DFT results

Fe2CoNi (P4/mmm), (110) surface, 4.1 Å film; DFT (PBE); mean nearest-neighbour (NN) spacing 2.376 angstrom; vertical distance between the film's topmost and bottommost nuclei 2.200 angstrom; smallest interatomic separation 2.367 angstrom
orthorhombic LiNO2 (Imm2); PBE+D3(BJ); calculated VBM–CBM gap 2.08 eV
monoclinic Mg2ZnSi3N6(010) slab (Cm), d_slab = 9.2 Å; MACE-MPA-0 (machine-learned potential); surface energy γ 1.12 J/m^2
tetragonal LiMnNbO4 (P4_322), neutral Li-on-Mn antisite, supercell size: 28 atoms; DFT (PBE); net spin magnetic moment per cell 14 Bohr magnetons; max. atomic spin moment ms 4.357 Bohr magnetons
orthorhombic titanium orthosilicate(010) slab (Cmmm), d_slab = 9.5 Å; HSEsol; calculated smallest direct gap 1.940 eV
cubic Laves phase LaRu2, Pt incorporated on the Ru sublattice, substitution level 1/16; SevenNet-l3i5 (machine-learned potential); substitution energy E_sub -1.57 eV
rhombohedral bismuth(11-20) slab, d_slab = 11.3 Å; PBE+D3(BJ) (remark: doubtful: it includes the strain energy of another functional's geometry); surface energy γ 0.62 J/m^2; vs lab value: Bi (phase not stated): mean surface energy 0.55 J/m² (523 K, approximate value)
2H-tungsten telluride, Br incorporated on the Te sublattice, substitution level 1/16; PET-OMAD-S (machine-learned potential) (remark: doubtful: it includes the strain energy of another functional's geometry); substitution energy E_sub 0.40 eV
polar orthorhombic zirconium dioxide(100) slab, d_slab = 10.5 Å; HSE06@PBE; IP 8.54 eV
wurtzite MgTe (P63mc), neutral Cu interstitial, under -0.75% of biaxial strain in the (0001) plane, 36-atom cell, Mg-rich; MACE-MPA-0 (machine-learned potential); E_form 1.62 eV
AlSb (F-43m), (110) surface, 4.4 Å film; HSE06@PBE; calculated smallest direct gap 2.148 eV; vs lab value: bulk AlSb (zincblende, F-43m): smallest direct gap 2.3 eV (0 K, at zone centre)
cubic CaLaCd2 (Fm-3m), neutral Ca-on-La antisite, supercell size: 32 atoms; WC; average DOS within approximately ±0.4 eV of the Fermi level 0.711 states/eV per atom
hexagonal NbWC2 (P-6m2), Se incorporated on the C sublattice (next to 3 Nb and 3 W), substitution level 1/16; r2SCAN meta-GGA; lattice constant a 3.137 angstrom; c-axis lattice parameter 10.78 angstrom; ⟨dNN⟩ (dopant site, 6-fold coordination) 2.512 angstrom; ΔV/V (per-atom volumes) 4.325 %
monoclinic InGa5P3As3 (Cm); DFT (PBEsol); orientationally averaged effective hole mass (harmonic average) 0.148 m_e; mixing energy relative to In2PAs and Ga2PAs in the Cm structure 13.67 meV per atom
CrB-type YGe (Cmcm); DFT (PBE); E_form -0.91 eV per atom
Li2ZnCdAs2 (P-4m2); rSCAN (remark: doubtful: it includes the strain energy of another functional's geometry); mixing energy relative to LiCdAs and LiZnAs in the F-43m structure 9.188 meV per atom
hexagonal NaPt2Se3 (P6_3mc), neutral Se monovacancy (site 1 of 2), 24-atom host supercell, chemical potentials taken from the elemental phases; PET-OMat-S (machine-learned potential); E_form 2.40 eV
MnNiTe2 (P-3m1), (10-10) surface, 13.9 Å film; DFT (PBE); calculated VBM–CBM gap 0.00 eV
orthorhombic Ni2GaAs(100) slab (Pmn2_1), d_slab = 5.2 Å; DFT (PBE); electron work function 4.65 eV
trigonal Mg6S3Te2Se(10-10) slab (P31m), d_slab = 6.4 Å; PBEsol+D3(BJ); calculated smallest direct gap 2.599 eV
rhombohedral MoSeTe (R3m), atomically thin sheet, 2L; HSE06@PBE (remark: doubtful); IP 5.49 eV
o-hafnia (Pca2_1), neutral Hf monovacancy, supercell size: 24 atoms; HSE03; calculated max. energy gap near EF 3.269 eV; calculated E_gap (HOMO-LUMO) 0.813 eV; net spin magnetic moment per cell 4 Bohr magnetons; max. atomic spin moment ms 0.767 Bohr magnetons; vs lab value: undoped HfO2 (monoclinic, P21/c): band gap 5.8 eV
orthorhombic PtCu5 (Cmmm); DFT (PBEsol); V/N 12.0 Å3/atom
trigonal Na3Li3Sb2(11-20) slab (P3m1), d_slab = 10.1 Å; DFT (PBE); calculated smallest direct gap 0.684 eV
trigonal CdSnMoO6(11-20) slab (P312), d_slab = 8.0 Å; HSE06@PBE; electron affinity 5.08 eV
α-ThSi2-type LaSi2 (I41/amd), (100) surface, 4.3 Å film; r2SCAN+SOC; electron work function 2.87 eV
orthorhombic vanadium(III) oxide chloride (Pmmn), atomically thin sheet, 1-layer; DFT-LDA; net magnetic moment μ 0.67 μB/atom
Al3As2Sb (Imm2), (010) surface, 18.8 Å film; HSE06@PBE; calculated smallest direct gap 1.774 eV
rhombohedral Mg2Zn2SnGe3O12 (R3); HSE06@PBE; calculated VBM–CBM gap 4.15 eV
cubic BaSrHfZrO6 (F-43m); HSE06@PBE; calculated VBM–CBM gap 5.27 eV
monoclinic HfTi2(100) slab (C2/m), d_slab = 7.3 Å; r2SCAN meta-GGA; electron work function 4.63 eV
cubic HfPtSi(110) slab (F-43m), d_slab = 8.6 Å; PW91 (remark: doubtful: it includes the strain energy of another functional's geometry); surface energy γ 2.17 J/m^2